At the rev-vdW-DF2 level, the reaction Mo(C6H6)2* → Mo(cyclo[CCHCHCHCHCH])(C6H6)* + H* on Mo(110) precovered with 9.1 NH per nm² (supercell area of 1.75 nm²) (remark: this method missed its lab check on clean surfaces' barriers; the barrier may be too high, as the path starts above the reactants' lowest state; the layer rearranges into a higher form than its reference, and a lower one may exist; any barrier to entering the layer is left out) shows an energy of the transition state relative to the gas-phase reactant of -0.44 eV.
At the r²SCAN+rVV10 level, ClF3 on an unpassivated Si(100) wafer surface, p(2×2) with buckled dimers (coverage 0.85 per nm², reacted: split into Cl (on Si) and 3 × F (on Si), 3 Cl-F bonds opened) shows a shortest bond from adsorbate Cl to surface Si of 2.07 Å and a shortest bond from adsorbate F to surface Si of 1.60 Å.
According to PBE0-D3(BJ), gaseous Zr(NCO)4 has a dipole moment of 0.01 D, a HOMO energy of -9.08 eV, a computed HOMO-LUMO gap of 6.45 eV, a zero-point energy of 139.6 kJ/mol, a standard entropy at 298 K of 503 J/(mol K) and a harmonic wavenumber of the strongest infrared band of 2327 cm-1.
According to rev-vdW-DF2, an adlayer of MoCp on Si-terminated Mo3Si(110) (supercell area of 1.35 nm²) (remark: not checked against measurements; at best metastable in rev-vdW-DF2; a forced packing, past saturation) has a mean formation energy per adsorbate (5.9 per nm², against Mo(s), CH4(g) and H2(g)) of 6.85 eV.
According to r²SCAN+rVV10, the reaction In(C2H5)* + F* + Zn(C2H5)2(g) → In(C2H5)2* + ZnF(C2H5)(g) at a top In atom (originally bonded to 6 F) on InF3(01-12) (1.17 nm² cell) (remark: not checked against measurements; a state may be metastable) has a reaction energy of the ligand's uptake of 0.90 eV.
At the r²SCAN+rVV10 level, a surface In atom (bonded to 3 P, and to N of the adsorbate; 0.1 Å below the adsorbate-free surface's top heavy atom) beside the adsorbed product of the step SiMe3(NMe2) → SiMe3* + NMe2* on pristine InP(110) (adsorbed at a surface density of 0.68 × 10¹⁴ per cm²) (remark: the product may have lower forms) shows a shortest bond length In-P of 2.53 Å, a longest bond length In-P of 2.64 Å and a bond length In-N (to the adsorbate) of 2.08 Å.
At the r²SCAN+rVV10 level, lutetium-doped tetragonal ZrO2 (space group P42/nmc) with Lu on 12.5% of its cation sites and compensating vacancies on 3.12% of its O sites (relaxed lattice parameters and positions (zero stress), one Zr28Lu4O62 SQS, no configurational averaging) shows an effective coordination number of Lu of 7.7, a mean bond length of Lu of 2.291 Å, an effective coordination number of Zr of 6.8, a mean bond length of Zr of 2.157 Å, an effective coordination number of O of 3.5 and a mean bond length of O of 2.172 Å.
According to PBE0-D3(BJ)//ωB97X-D3(BJ), the gas-phase dissociative ionization e⁻ + Hnacnac → CH3NHCCHC(CH3)NCH3 + CH3⁺ + 2 e⁻ (parent molecule: N,N'-dimethyl-2,4-pentanediimine (enamine)) has a thermochemical threshold energy at 0 K of 14.22 eV.
At the optB86b-vdW level, 2L WSe2 (parallel, AbA/AbA) (P_⊥ = 0.5 GPa, sites bottom → top, anions uppercase) (remark: not checked against measurements; sensitive to the choice of valence shells) shows an energy (enthalpy) relative to AbA BcB stacking of 88.69 meV per unit cell and an interlayer spacing between the facing atomic planes of 3.720 Å.
At the r²SCAN level, a Zn atom (bonded to 4 O at 1.95 to 2.00 Å) in amorphous 5:1:3 indium-gallium-zinc oxide (defect-free, melt-quenched sample 1) (remark: such values missed their lab check; a learned potential made the glass) shows a quadrupole coupling C_Q of ⁶⁷Zn of 16.4 MHz and a field-gradient asymmetry η of 0.38.
At the ωB97M-V//ωB97X-D3(BJ) level, gaseous TiCl3(NEtMe) (name: trichloro(ethylmethylamido)titanium) shows a Ti 3d share of the extra electron's orbital in the relaxed anion of 80 %, a Cl 3p share of the extra electron's orbital in the relaxed anion of 12 %, a share of the extra electron's orbital in the relaxed anion that lies outside the free atoms' occupied shells of 8 % and a root-mean-square radius of the extra electron's orbital in the relaxed anion of 1.3 Å.
At the ωB97X-D3(BJ) level, the transition state of the gas-phase protolysis Ir(C2H4)2Cp + N2H4 → Ir(NH2NH)(C2H4)2 + CpH (on the S = 0 spin surface) shows a H-C distance (forming bond) of 1.22 Å and a H-C Mayer bond order (forming bond) of 0.69.
At the PBE0-D3(BJ)//ωB97X-D3(BJ) level, gaseous SiMe3(nBu) (name: butyltrimethylsilane) (remark: not checked against measurements) shows a vertical ionization energy of 9.42 eV and an adiabatic ionization energy of 8.53 eV.
At the HSE06 level, an O atom (bonded to 1 C at 1.24 Å and 1 Si at 1.77 Å with an angle of 123°; bonded to the added C; 0.8 Å into the amorphous SiO2 from the interface at the Si face (0001) of 4H-SiC) at interstitial C (charge +2; 1.4 Å into the amorphous SiO2 from the interface at the Si face (0001) of 4H-SiC) in a stack of SiO2/4H-SiC (polar faces) (remark: one small model of the interface; a bond of the stack has broken) shows an intrinsic-atomic-orbital (IAO) charge of O (ground state) of -0.34 e.
At the rev-vdW-DF2 level, SiH2 on Ir(111) shows a net Bader charge on the adsorbate of 0.83 e, a work function change on adsorption (one adsorbate per 1.03 nm²) of -0.16 eV and a highest harmonic wavenumber of the adsorbate of 2090 cm-1.
According to transition-state theory on RPBE with r²SCAN+rVV10's prefactor, the Ru monomer on Ta(110) with a quarter of the first-layer atoms replaced by Pt (remark: not checked against measurements; the added element's arrangement is assumed; the prefactor is assumed, and may be tenfold off) has a rate per path of exchange with a surface atom (25 °C) of 0.043 s⁻¹, a rate per path of exchange with a surface atom (100 °C) of 25 s⁻¹, a rate per path of exchange with a surface atom (250 °C) of 35000 s⁻¹ and a rate per path of exchange with a surface atom (400 °C) of 1.9e+06 s⁻¹.
At the r²SCAN+rVV10 with HSE06 band edges level, a C-for-Ga substitution in gallium(III) antimonide-I (remark: a lower state may be missing; this method missed its lab check) shows a highest stable charge of 1 e.
According to RPBE//rev-vdW-DF2, the SiHOC(CF3)(CHC(CF3)(O)) surface species on Rh(111) (remark: the same calculation in rev-vdW-DF2 missed its lab check) has a formation energy (against H2O(g), CH4(g), SiH4(g), HF(g) and H2(g)) of 10.24 eV.
According to r²SCAN, H in an interstitial position in iridium monosilicide (Pnma, #62) (minimum-energy hydrogen site excluding zero-point vibrations, neighbors: 2 Ir, 2 Si) has a vibrational energy ħω of H in the fixed host (lowest of three modes) of 62 meV, a vibrational energy ħω of H in the fixed host (middle of three modes) of 125 meV and a vibrational energy ħω of H in the fixed host (highest of three modes) of 142 meV.
According to harmonic transition-state theory on rev-vdW-DF2, cleavage of hydrogen from surface-bound CH3OH, with CH2OH and H both staying adsorbed, on Al3Ta(110) terminated by aluminum (remark: this method missed its lab check on barriers) has a log10 of the forward rate constant in s⁻¹ (200 °C) of -3.6, a log10 of the forward rate constant in s⁻¹ (300 °C) of -0.9, a log10 of the forward rate constant in s⁻¹ (400 °C) of 1.1 and a log10 of the reaction probability per collision from the gas (300 °C) of -10.9.
At the rev-vdW-DF2//r²SCAN+rVV10 level, an inhibitor layer of isopropanol (bound by iPrOH → C3H7O* + ½ H2) on bare TiN(100) (1.78 nm² cell) (remark: r2SCAN+rVV10 missed its lab check on layers' densities and losses; its electronic state is in doubt) shows a reaction energy per added molecule (from 0 to 0.6 per nm²) of -1.26 eV, a reaction energy per added molecule (from 0.6 to 1.1 per nm²) of -1.37 eV, a reaction energy per added molecule (from 1.1 to 1.7 per nm²) of -1.39 eV, a reaction energy per added molecule (from 1.7 to 2.2 per nm²) of -1.43 eV, a reaction energy per added molecule (from 2.2 to 2.8 per nm²) of -1.43 eV and a reaction energy per added molecule (from 2.8 to 3.4 per nm²) of -1.41 eV.
At the HSE06-D3(BJ)//r²SCAN+rVV10 level, the reaction SiH3Cl(g) → SiH2Cl* + H* (dissociative adsorption) at neighbouring atoms of two dimers in one row (bare Ge and bare Ge) on clean Ge(001)-2×1 (2.56 nm² cell) (remark: r2SCAN+rVV10 missed its lab check on barriers) shows an activation barrier (from the adsorbed state) of 0.61 eV, a transition-state energy (relative to the separated reactants) of 0.07 eV, a reverse barrier of 1.51 eV and an overall barrier (largest rise from any state to a later one) of 0.61 eV.
According to rev-vdW-DF2, CH3CC adsorbed on the Mo/N-terminated (001) surface of β-Mo2N has a shortest bond from adsorbate C to surface Mo of 2.15 Å, a longest C-C bond length within the adsorbate of 1.49 Å and a C-H bond length within the adsorbate of 1.10 Å.
According to HSE06 on r²SCAN geometries, an In atom (neighbours O at 2.09, 2.13, 2.14, 2.23 and 2.26 Å; nearest metal Zn at 3.26 Å; 2.48 Å from the defect) at an O vacancy (charge +1; the missing O was bonded to 1 In, 2 Ga and 1 Zn; nearest metals Ga at 1.7 Å, Zn at 1.9 Å, In at 2.5 Å, Ga at 2.7 Å and Ga at 3.0 Å) in amorphous 1:3:6 indium-gallium-zinc oxide (remark: a learned potential made the glass; it may ionize in a larger cell; this form is never the stable one in HSE06) has a net s spin on the atom (in its PAW sphere) of 0.019 electrons, a net p spin on the atom (in its PAW sphere) of 0.002 electrons and a net d spin on the atom (in its PAW sphere) of 0.003 electrons.
According to HSE06 on r²SCAN+rVV10 geometries, a slab model of the monoclinic Hf0.5Zr0.5O2 (100) surface (P21/c, free-standing, 6 cation layers) (cations ordered in alternating Hf and Zr planes, 2 H2O per surface, in-plane cell area 27 Å²) (remark: not checked against measurements; sensitive to the arrangement of H; the k-mesh can miss a band edge) has an electron affinity (from the bulk band edge, mean of both faces) of 2.15 eV.
At the LC-ωPBE-D3(BJ)/SMD//B3LYP-D4 level, the aqueous cleavage of the Si-Si bond of Si(SiH3)2(OH)-SiH3 (a cluster model of silicon) by HF2⁻ (2 further explicit waters, etchant at 1 mol/L, associative path) (remark: this method missed its lab check) shows a Gibbs energy barrier at 25 °C (largest rise from the reactants or any minimum reached first) of 95.7 kJ/mol and a log10 of the Eyring rate per bond in s⁻¹ (25 °C, 1 mol/L of etchant) of -4.0.
At the DLPNO-CCSD(T)/CBS//B3LYP-D4 plus ωB97M-V/SMD solvation level, the cleavage of the In–As bond by HBr in water for the In(OH)2(H2O)-AsH2 cluster model of InAs (3 additional explicit water molecules, 1 M preassociated etchant, incoming ligand binds to the metal first) (remark: this method missed its lab check; the change with temperature is unreliable; the metal has fewer neighbors than in many solids, so may react far more easily than its film; the metal may hold too few waters; ωB97M-V's barriers on metals are below measured ones) shows a log10 of the Eyring rate per bond in s⁻¹ (80 °C, 1 mol/L of preassociated etchant) of -3.4.
According to dielectric-dependent range-separated hybrid r²SCAN, Ge substitutional at the Mo site of freestanding single-layer 2H-MoSe2 (remark: such values missed their lab check) has a transition level above valence band (+1/0) of 0.48 eV, a transition level below conduction band (+1/0) of 1.96 eV, a transition level relative to the vacuum level (+1/0) of -5.51 eV, a transition level above valence band (0/-1) of 1.32 eV, a transition level below conduction band (0/-1) of 1.12 eV and a transition level relative to the vacuum level (0/-1) of -4.67 eV.
At the r²SCAN level, a free-standing [100] nanowire (d = 0.95 nm) of ruthenium monoaluminide (Pm-3m, #221) (Al8Ru8 per period, 16 atoms in total) (remark: magnetic here, unlike the bulk, perhaps spuriously; functionals differ widely on its moments) shows a density of states at the Fermi level of 0.727 states/(eV atom).
According to scalar-relativistic r²SCAN, a two-atom system of uncharged Na and Sr in free space (lowest-lying state found, rV(r)/(Z_1Z_2) in atomic units) (remark: not checked against measurements) has a screening function (1.8 Å apart) of 0.00184, a screening function (2 Å apart) of 0.00122, a screening function (2.2 Å apart) of 0.000857, a screening function (2.4 Å apart) of 0.000620, a screening function (2.6 Å apart) of 0.000426 and a screening function (2.8 Å apart) of 0.000225.
According to r²SCAN+rVV10, a (001) superlattice of rock-salt SrO and BaO (2 and 2 cation planes in turn, stress-free, space group P4/nmm) (remark: not checked against measurements) has a mean bond length of Sr of 2.618 Å, a shortest bond of Sr of 2.511 Å, an effective coordination number of Sr of 5.9, a largest displacement of Sr from its ideal site of 0.07 Å, a mean bond length of Ba of 2.700 Å and a shortest bond of Ba of 2.674 Å.
At the LDA level, Te-doped tetragonal ZrO2 (P42/nmc) with 6.25% of the cation sites substituted (relaxed lattice parameters and positions (zero stress), one Zr30Te2O64 SQS, no configurational averaging) (remark: not checked against measurements) shows a mean optical permittivity of 5.84.